Calculated properties

## In2Ga2PSb3 in P-4m2
HSE06 results
remark: doubtful: it includes the strain energy of another functional's geometry
E_f: -0.23 eV/atom